HSE06+D3 gives monoclinic Ga2TeSe4 (space group C2/m, #12) a calculated smallest valence-to-conduction band gap at the same k-point of 2.035 eV and a harmonic mean of the directional hole effective masses of 0.557 m₀.
LDA predicts that D022 InPd3 (uniaxial strain ε = -3% along [100]) has an average DOS within approximately ±0.2 eV of the Fermi level of 0.505 states/eV per atom and a Fermi velocity averaged over the Fermi surface of 5.389 10⁵ m/s.
HISS gives tetragonal Ni-Li compound Ni8Li (space group I4/mmm, #139) a calculated energy band gap of 0.00 eV.
PBEsol gives tetragonal Sc-Os-Pd compound Sc5OsPd4 (space group P4/mmm, #123) (remark: without LO-TO splitting) a highest phonon wavenumber at q = 0 (without LO–TO splitting) of 318 cm^-1.
LDA predicts that hexagonal Co-Ag-Ni compound Co4AgNi (space group P-6m2, #187) has a net spin moment of 1.24 Bohr magnetons per atom.
HSE06 gives zinc-blende Si0.5Sn0.5 ((111) biaxial strain, ε = +0.75%) a volume of 27.4 Å³ per atom.
LAK predicts that ZrSnO4 (space group Pmm2) (remark: doubtful: it includes the strain energy of another functional's geometry) has a relative energy E_rel (reference: I41md ordering) of -10.96 meV/atom.
r2SCAN predicts that hexagonal ordered GaSb0.25As0.75 (space group P63mc, #186) has a ΔE_f of -0.37 eV per atom.
optB88-vdW gives 2H-TaS2 (space group P63/mmc, #194) (uniaxial strain ε = +2.4% along [1-100]) a calculated energy band gap of 0.00 eV.
optB88-vdW predicts that trigonal Nb-Mn-Co-Zn compound Nb3Mn5Co3Zn (space group P3m1, #156) has a net spin moment of 0.09 Bohr magnetons per atom.
PET-OMat-S (machine-learned potential) gives GaAl3B2N6 (space group P3m1) a bulk modulus K of 217 GPa.
PBEsol gives trigonal Al2Ga2PAs3 (space group P3m1, #156) a volume of 22.1 Å³ per atom.
DD-r2SCANH predicts that C14H14N4O4 (space group P-1) (+1.5% biaxial strain in the (001) plane) has a calculated energy band gap of 4.85 eV.
B1WC gives CsCuF6 (space group R-3) a calculated energy band gap of 2.46 eV.
r2SCAN predicts that tetragonal Ni2LaGeSb (space group P4/nmm, #129) has a density ρ of 8.068 g/cm3, a ⟨d_NN⟩ of 2.623 Å, a cell length a of 4.318 Å, a unit-cell edge length c of 9.951 Å and a mean first-shell distance ⟨R⟩ for the Ni site of 2.485 Å.
HSE06 gives cubic palladium silicide (PdSi) (space group Pm-3m, #221) a calculated energy band gap of 0.00 eV. As measured, PdSi (B31, Pnma) has a band gap of 0 eV (a metal, no gap).
r2SCAN gives cubic lead zinc tungsten oxide (Pb2ZnWO6) (space group Fm-3m, #225) (same cell size and shape as Ba2ZnWO6) (remark: doubtful) a harmonic mean of the directional hole effective masses of 1.776 m₀.
r2SCAN predicts that triclinic C10H6Cl2N2S2 (space group P-1, #2) (under 1 GPa) (remark: doubtful) has a harmonic mean of the directional hole effective masses of 5.657 m₀.
PBEsol gives tetragonal V-Mn-Al compound V2MnAl (space group P42/mmc, #131) (same cell size and shape as V2MoAl) an average DOS within approximately ±0.2 eV of the Fermi level of 0.725 states/eV per atom.
r2SCAN gives tetragonal Zr-Ta-Fe compound ZrTa2Fe3 (space group P4/mmm, #123) a bulk modulus K of 170 GPa.
HSE06 predicts that orthorhombic Al3GaP2Sb2 (space group Amm2, #38) has a calculated smallest valence-to-conduction band gap at the same k-point of 1.132 eV.
r2SCAN gives HfCuSiAs (space group P4/nmm) (+1.5% shear strain between [001] and [100]) a ⟨d_NN⟩ of 2.566 Å, a distance from copper to the closest atom in its first coordination shell of 2.488 Å and a maximum first-shell bond length around copper of 2.575 Å.
PBEsol+DMFT predicts that hexagonal Co-Ru compound Co3Ru (space group P-6m2, #187) has a largest persistent d-electron local moment in the paramagnet of 0.729 μB, a largest unscreened (instantaneous) d-shell local moment of 1.613 μB and a QP mass enhancement of 1.916.
HSE06 gives orthorhombic Ca2Sr2SiGe (space group Imma, #74) (under biaxial strain of +3% in the (001) plane, other dimensions fixed) a calculated energy band gap of 0.97 eV.